First-principles data

gaseous Pt(acac)2⁻, doublet, anion of: bis(acetylacetonato)platinum | ωB97X-D3(BJ) | shortest distance from the central platinum atom to a ligand oxygen atom 1.972 Å | maximum centre-to-ligand Pt–O distance 2.030 Å | smallest O–Pt–O valence angle 85 deg | largest O–Pt–O bond angle 178 deg